Calculated properties

CsAgF3 (I4/mcm) | r2SCAN meta-GGA | C11 59.7 GPa | C12 26.1 GPa | C13 33.7 GPa | C33 122 GPa | C44 19.0 GPa | C66 18.9 GPa
YAgW2O8 (P2/c) | r2SCAN meta-GGA | C11 216 GPa | C12 77.0 GPa | C13 110 GPa | C22 130 GPa | C23 73.3 GPa | C33 194 GPa
Ba5Ag2Sn (I4/mcm, No. 140) | r2SCAN meta-GGA | C11 34.4 GPa | C12 15.5 GPa | C13 15.0 GPa | C33 23.8 GPa | C44 9.1 GPa | C66 10.3 GPa
Cr2Ni6Rh (Fmmm) | r2SCAN meta-GGA | C44 149 GPa | C55 152 GPa | C66 127 GPa
VFe11Si4 (R-3m, No. 166) | r2SCAN meta-GGA | C11 315 GPa | C12 105 GPa | C13 74.7 GPa | C33 393 GPa | C44 72.0 GPa | C14 50.3 GPa
CaSb3Se6 (P21/m) | r²SCAN+rVV10 | C44 11.5 GPa | C55 9.0 GPa | C66 19.2 GPa | C15 1.3 GPa | C25 3.2 GPa | C35 -0.3 GPa
YRuGa4 (Pmma, No. 51) | r2SCAN meta-GGA | C11 143 GPa | C12 83.6 GPa | C13 81.9 GPa | C22 164 GPa | C23 72.2 GPa | C33 175 GPa
Nb4O5 (P42/nmc, No. 137) | r2SCAN meta-GGA | C11 398 GPa | C12 164 GPa | C13 172 GPa | C33 409 GPa | C44 134 GPa | C66 135 GPa